First-principles data

compound & symmetry & system & method & remark & result & lab value \\
\hline
MgCdSnS3 & P3m1 & - & PBEsol & doubtful & mean electronic relative permittivity 11.14; long-wavelength refractive index (mean over directions) 3.338 & - \\
ordered Ga0.75In0.25P0.75Sb0.25 & Amm2 & - & GFN1-xTB (tight binding) & - & elastic Debye temperature 300.5 K & - \\
NaCaInF6 & P3 & - & TASK & doubtful & hole mass (harmonic mean over directions) 6.151 m_e & - \\
Li2TlAsI6 & R-3 & - & AK13 & - & mean electronic relative permittivity 4.590; long-wavelength refractive index (mean over directions) 2.142 & - \\
RbRhSe2 & R-3m & in the unit cell of CsRhSe2 & HSE06 & - & computed smallest direct gap 1.849 eV & - \\
TiCo2Ni & P4/mmm & - & HSE06 & doubtful & density of states within about 0.2 eV of the Fermi level 0.233 states/eV per atom; spin polarisation near the Fermi level -76.68 %; largest spin moment on one atom 1.622 μB & - \\
ordered Cd0.5Hg0.5S0.5Te0.5 & R3m & (10-10) biaxial strain, ε = -2.4% & Stillinger-Weber (force field) & without LO-TO splitting & highest zone-center phonon 357 cm-1 & - \\
Mg2SiSe4 & Fd-3m & 1.5 GPa & r2SCAN & without LO-TO splitting & highest zone-center phonon 406 cm-1 & - \\
ordered MgHf0.5Ti0.5O3 & R3 & - & r2SCAN & doubtful & hole mass (harmonic mean over directions) 2.756 m_e & - \\
Cu2FeI4 & I-42m & - & PBEsol & - & volume 29 Å³/atom & - \\
Mg2BeS3 & Cc & +1.5% shear strain between [010] and [001] & PBEsol & - & energy relative to the unstrained cell 0.459 meV/atom; shear stress 0.506 GPa & - \\
La2AsTe & P4/mmm & - & r2SCAN & - & formation energy -1.8 eV/atom & - \\
B2 FeSi & - & (110) biaxial strain, ε = +1% & HSE06 & - & computed band gap 0.0 eV & unstrained FeSi (B20 (ε), P213): band gap = 0.05 eV \\
TiAg & Pmma & - & LDA+SOC & - & magnetic moment 0.2 μB/atom & - \\
Ti4In3 & P6/mmm & - & r2SCAN & without LO-TO splitting & highest zone-center phonon 274 cm-1 & - \\
CaIn2O4 & Fd-3m & (001) biaxial strain, ε = -2.4% & SevenNet-0 (machine-learned potential) & - & energy relative to the unstrained cell 5.988 meV/atom; mean in-plane stress, positive in tension -2.757 GPa & - \\